Computed values

With PET-OMAD-S (machine-learned potential), we obtain for Al1 As2 In2 Sb1 (space group P-3m1) (remark: without LO-TO splitting) a top optical phonon of 218 cm-1.